{"compound": "Ta3RuSe8", "space_group": "#8", "method": "HSEsol", "density of states N(E) averaged over approximately E_F ± 0.4 eV [states/eV per atom]": 0.345}
{"compound": "Ca2Ni3CuGa4", "space_group": "#115", "method": "PBEsol", "density of states N(E) averaged over approximately E_F ± 0.4 eV [states/eV per atom]": 0.578}
{"compound": "Cu17In2", "space_group": "#166", "system": "Pd_{Cu} (14-fold site), substitution level 1/34", "method": "r²SCAN+rVV10", "density of states N(E) averaged over approximately E_F ± 0.4 eV [states/eV per atom]": 0.331}
{"compound": "W2TiMoS8", "space_group": "Pmm2", "system": "neutral H interstitial, 24-atom cell", "method": "r²SCAN+SOC", "density of states N(E) averaged over approximately E_F ± 0.4 eV [states/eV per atom]": 0.181}
{"compound": "Pt2Pd10AsP", "space_group": "#139", "method": "PBEsol", "density of states N(E) averaged over approximately E_F ± 0.4 eV [states/eV per atom]": 0.785, "mixing enthalpy with respect to P4/mmm PtPd5As and P4/mmm PtPd5P [meV atom⁻¹]": 2.950}
{"compound": "Ti4C2AsP", "space_group": "P-6m2", "system": "neutral C-on-As antisite, 32-atom cell", "method": "r²SCAN+D3(BJ)", "density of states N(E) averaged over approximately E_F ± 0.4 eV [states/eV per atom]": 0.506}
{"compound": "Ti3Se4", "space_group": "#176", "system": "Zr_{Ti}, substitution level 1/12", "method": "GFN1-xTB (tight binding)", "density of states N(E) averaged over approximately E_F ± 0.4 eV [states/eV per atom]": 2.757}
{"compound": "Fe3Co4NiB4", "space_group": "#38", "method": "LDA", "density of states N(E) averaged over approximately E_F ± 0.4 eV [states/eV per atom]": 1.047, "spin polarization near E_F [%]": -28.78, "maximum atom-resolved spin moment [μB]": 1.826}
{"compound": "La3Cu8Zn", "space_group": "P3m1", "system": "neutral Zn-on-Cu antisite (next to 6 Cu, 5 La and 1 Zn), 36-atom cell", "method": "EV93", "density of states N(E) averaged over approximately E_F ± 0.4 eV [states/eV per atom]": 0.574}
{"compound": "TiMoGe", "space_group": "#62", "method": "WC", "density of states N(E) averaged over approximately E_F ± 0.4 eV [states/eV per atom]": 0.562}
{"compound": "Au12Cu3Zn", "space_group": "#123", "method": "r2SCAN", "density of states N(E) averaged over approximately E_F ± 0.4 eV [states/eV per atom]": 0.282}
{"compound": "Ti2TaSn", "space_group": "#131", "method": "r²SCAN+rVV10", "density of states N(E) averaged over approximately E_F ± 0.4 eV [states/eV per atom]": 1.322}
{"compound": "La2YSb2", "space_group": "#127", "system": "Ga_{Sb}, substitution level 1/16", "method": "PBEsol", "density of states N(E) averaged over approximately E_F ± 0.4 eV [states/eV per atom]": 0.884}
{"compound": "SrPd4In", "space_group": "#216", "system": "Co_{Pd}, substitution level 1/16", "method": "TM", "density of states N(E) averaged over approximately E_F ± 0.4 eV [states/eV per atom]": 0.487, "spin polarization near E_F [%]": -13.20, "total spin moment per cell [μB]": 2.328, "maximum atom-resolved spin moment [μB]": 1.875}
{"compound": "BaRhIrSn2", "space_group": "P4/nmm", "system": "Ag substituting for Rh, 25% Ag", "method": "WC", "density of states N(E) averaged over approximately E_F ± 0.4 eV [states/eV per atom]": 0.686}
{"compound": "Pd7Ag", "space_group": "#225", "method": "WC", "density of states N(E) averaged over approximately E_F ± 0.4 eV [states/eV per atom]": 1.407}